First-principles data

At the vdW-DF-cx level, RbAu3Se2 (P-3m1) (remark: doubtful: it relaxed to a cell whose proportions differ from the given one's by over 8%) shows a ΔHf of -0.31 eV per atom.
At the PET-OMAD-S (machine-learned potential) level, ScGaN2 (#12) shows a ΔHf of -1.08 eV per atom.
According to PBEsol, ZrTaSi (#46) has a ΔHf of -0.69 eV per atom.
According to r2SCAN, MgCd2CoO4 (P3m1) (remark: not the ground state; doubtful: it includes the strain energy of another functional's geometry) has a ΔHf of -1.51 eV per atom.
According to PBEsol, TiNb7N8 (#47) has a ΔHf of -1.31 eV per atom.
At the revTPSS level, In2GaAlAs4 (#8) (remark: doubtful: it includes the strain energy of another functional's geometry) shows a ΔHf of -0.25 eV per atom.
At the PET-MAD-S 1.6 (machine-learned potential) level, SnGe2 (#187) shows a ΔHf of 0.06 eV per atom.
At the PBE level, In2Ga (#189) (remark: doubtful: it includes the strain energy of another functional's geometry) shows a ΔHf of 0.03 eV per atom.